Simulation summary

[r2SCAN] rutile SnO2 (P42/mnm): min. optical phonon freq. at Γ (imag. as negative) = 118.3 cm^-1, average lattice thermal conductivity at 300 K = 45.17 W/m-K, in-plane (⊥ c) lattice thermal conductivity at 300 K = 37.86 W/m-K, κ_ph ∥ c at 300 K = 59.80 W/m-K, average lattice thermal conductivity of the isotopically pure crystal at 300 K = 47.83 W/m-K [experiment: thermal conductivity = 0.295 W/(cm K) (ceramic, 314.6 K, 98 wt% SnO2, bulk density 6.62 g/cm3), thermal conductivity = 55 W/(m K) (rutile, in the basal plane), thermal conductivity = 51.4 W/(m K) (tetragonal, single crystal, along c, 298 K, laser flash)]
[r2SCAN+SOC] Y2ScZn3 (P4/mmm, tetragonal): DOS within ~0.2 eV of E_F = 0.867 states/eV per atom
[r2SCAN] ordered Ba0.5Sr0.25Ca0.25 (P4mm, tetragonal): E_form = 0.02 eV per atom
[GFN1-xTB (tight binding)] Ga2AlP3 (I-4m2, tetragonal): V/N = 22.1 A^3/atom